Simulation summary

* Cs2AgI3 [Pnma]: HSE06 calculated direct band gap 3.83 eV